r2SCAN+rVV10 run on Ba-doped polar orthorhombic ZrO2 (Pca2₁) with Ba on 3.12% of cation sites and charge-compensating vacancies on 1.56% of O sites, fully relaxed, single Zr31BaO63 SQS finished: mean Born dynamical charge of Ba = 2.86 e, mean Born dynamical charge of Zr = 5.35 e, mean Born dynamical charge of O = -2.68 e
LAK on r2SCAN geometries run on amorphous InGaZnO4 cooled from the melt at 270 K/ps, In atom (bonded to 6 O; 3.94 Å from the defect) at an O vacancy (charge +2; the missing O was bonded to 1 In, 1 Ga and 1 Zn; nearest metals Zn at 2.0 Å, In at 2.3 Å, Ga at 2.5 Å, Zn at 3.1 Å and In at 3.3 Å) (remark: such values missed their lab check, which had only other elements; a learned potential made the glass) finished: ¹¹⁵In quadrupole coupling C_Q (eQV_zz/h) = 146 MHz
r2SCAN+rVV10 run on La substituting for Zr paired with an O vacancy at the 180° domain wall on (010) in polar orthorhombic (Pca2₁) ZrO2, sign change of the tetragonal order parameter at a locally Pbca wall, polar sheets in register, charge +1 defect at (x, y, z) = (0, 0, 0) and (0.25, -0.25, 0.25) of the nonpolar parent cell, 3-fold O site, one such defect every 54 Å² of wall (remark: not checked against measurements; the defect's form is only metastable; uncorrected for its images' field, which can attract the wall) finished: defect–wall interaction energy, with attraction counted as positive = 0.072 eV, absolute value of the defect energy difference between the two domains = 0.001 eV
r2SCAN ΔSCF on r2SCAN+rVV10 geometries run on clean RuAl(110) surface, C atom (in C4H12N2Si; bonded to 3 H and N; one of 4 alike) of reacted SiH2(NMe2)2 (split into C4H12N2Si (on Al and Ru) and 2 × H (on Ru)), 1.00 nm⁻² coverage (remark: not checked against measurements; other products may be lower; the hole is probably overscreened in this small cell; a charge-transfer final state, so the main line may lie higher) finished: core-level C 1s binding-energy shift (relative to C bonded to 3 H and N in gaseous SiH2(NMe2)2, after adding the adsorbate-free surface's work function) = -0.70 eV, final-state (screening) part of the C 1s shift (relative to C bonded to 3 H and N in gaseous SiH2(NMe2)2, after adding the adsorbate-free surface's work function) = -1.68 eV
ωB97X-D3(BJ) run on gaseous ZrCl3(NMe2)⁻, doublet, anion of: trichloro(dimethylamido)zirconium finished: θ_max(Cl–Zr–N) = 128 deg
HSEsol run on diamond cubic Si [Fd-3m], As on Si's site next to As on Si's site, in its lowest form at each charge (remark: the pair may not be bound) finished: ΔV_rel (q = +1, EF = EV) = 5.5 Å³, relaxation volume (charge state +1, electron reservoir at the CBM) = 2.7 Å³, strain derivative of the defect formation energy, dE_f/dε, for biaxial tension in the (001) plane, q = +1, EF at the VBM = -42 meV/%, strain derivative of the defect formation energy for uniaxial stress along [110] (tensile strain positive), charge state +1, EF at the VBM, minimum over defect orientations = -51 meV/%, max ∂E_form/∂ε for [110] uniaxial stress, tension positive, maximum taken over orientations, charge state q = +1, εF = VBM = 11 meV/%
r²SCAN run on F on O's site in amorphous In-Zn oxide (In:Zn = 1:2), charge +1, as a fluoride ion, with F bonded to Zn at 1.96 Å, Zn at 2.07 Å, In at 2.44 Å (remark: a learned potential made the glass) finished: highest defect-mode frequency in the harmonic, fixed-host approximation = 375 cm-1, QTAIM charge of that F atom = -0.79 e
PBEsol ΔSCF on r2SCAN+rVV10 geometries run on (0001) face of wurtzite-structure ZnO after hydroxylation, carrying 5.6 OH bridges per nm², C atom (in C2H6Al; bonded to 3 H and Al; C-Al 2.00 Å) of reacted AlMe2Cl (split into C2H6Al (on O) and Cl (on Zn)), 0.92 nm⁻² coverage (remark: its lab check passed, but had no case like this; the slab has an unscreened polarization field; the slab's own field lowers the top's lines by roughly 0.2 eV against the substrate's; other products may be lower) finished: C 1s core-electron binding energy (CEBE) from the adsorbate-free substrate's vacuum level on a scale anchored to one measured line = 286.66 eV
r2SCAN+rVV10 run on (101) surface of α-cristobalite SiO2 with a single-silanol density of 4.9 nm⁻², Zn atom (in C2H5Zn; bonded to C, and to O of the surface) of the adsorbed product of the step O-SiMe3* + ZnEt2 → O-ZnEt* + SiMe3Et (earlier: SiMe3(NMe2) binds at O-H and loses NMe2 as HNMe2), 0.61 nm⁻² coverage (remark: the product may have lower forms) finished: r(Zn-C) = 1.92 Å, Zn(adsorbate)-O(surface) bond distance = 1.80 Å, vertical position with respect to the top non-H surface atom prior to adsorption = 0.7 Å
r²SCAN run on amorphous gallium zinc oxide with an atomic Ga:Zn ratio of 1:2, Zn atom (bonded to 5 O; to 4 O without the defect; 3.47 Å from the defect) at interstitial H (charge -1; as a hydroxyl; nearest metals Ga at 2.3 Å, Zn at 2.4 Å, Ga at 2.7 Å, Ga at 2.8 Å and Zn at 2.9 Å) (remark: not checked against measurements; a learned potential made the glass; metals trap two of the electrons, and in HSE06 such forms are almost never as stable as charge +1; without the cell's charged background, about 0.2 eV higher per unit of positive charge; with the core hole its sign may differ) finished: initial-state Zn 1s core-level binding energy shift relative to the Zn average in the defect-free film = 0.24 eV, Zn 1s BE shift (initial state only, same atom, defective minus pristine) = -0.05 eV
HSE06 on r2SCAN geometries run on amorphous In-Ga-Zn oxide (In:Ga:Zn = 1:3:6), Zn atom (neighbours O at 1.89 and 1.90 Å; nearest metal Zn at 2.63 Å; 1.75 Å from the defect) with the most spin in its sphere at an O vacancy holding one H (charge 0; as H on metal; the missing O was bonded to 1 Ga and 3 Zn; nearest metals Zn at 1.6 Å, Zn at 1.7 Å, Zn at 1.8 Å, Zn at 3.5 Å and Zn at 3.5 Å) (remark: not checked against measurements; a learned potential made the glass; the isotropic part lacks core polarization; this form is never the stable one in HSE06) finished: isotropic ⁶⁷Zn hyperfine coupling constant = 474 MHz, ⁶⁷Zn hyperfine principal value (smallest in magnitude) = 461 MHz, ⁶⁷Zn hyperfine coupling Ayy (intermediate-magnitude principal value) = 465 MHz, largest-magnitude principal value of the ⁶⁷Zn hyperfine tensor = 496 MHz
rev-vdW-DF2 run on SiCl3N(CH3)2* → SiCl2N(CH3)2* + Cl* on the Si-terminated tetragonal MoSi2(112) surface (remark: not checked against measurements) finished: reaction energy at infinite separation of the adsorbed species = -1.41 eV
DD-PBE0 on HSE06 geometries run on β-Si3N4, nearest-neighbor V_{N}–C_{Si} pair, charge -2, spin 1/2, on the N site with 3 Si at a mean 1.74 Å, about C1 symmetry, nucleus: C with 2 N at 1.45 to 1.47 Å and 1 Si at 1.97 Å, part of the defect and with the most spin finished: isotropic ¹³C hyperfine coupling constant = 200 MHz, ¹³C anisotropic hyperfine parameter b (A∥ = a + 2b) = 73.6 MHz, spin-up minus spin-down electron count in the atom's Voronoi cell = 0.696 electrons
RPBE//rev-vdW-DF2 run on hydrogen-transfer step NH3* + Me-amd* → NH2* + HMe-amd* over Ru(0001), HMe-amd: N,N'-dimethylacetamidine, Me-amd: N,N'-dimethylacetamidinate finished: activation energy relative to the separately adsorbed reactants = 1.00 eV
ωB97M-V//ωB97X-D3(BJ) run on gas-phase dissociation HfCpBr3 → HfCpBr2 + Br (remark: not checked against measurements) finished: bond cleavage energy at 0 K = 4.27 eV
r2SCAN+rVV10 on rev-vdW-DF2 geometries run on pristine m-HfO2(-111), ordered monolayer of the amine C12H27N (R-NH2 → RNH2*, R = dodecyl), areal density 4.58 nm⁻², 2-molecule supercell (remark: this kind of calculation missed its lab check; such changes were mostly too negative) finished: WF shift vs. uncoated substrate (flat-band vacuum-level step) = -2.73 eV